Calculated properties

Formula; Symmetry; Case; Method; Electronic DOS in a window of about ±0.2 eV centered on the Fermi energy [states/eV per atom]
TiRe (010); No. 65; 9.1 Å slab; PBE; 1.228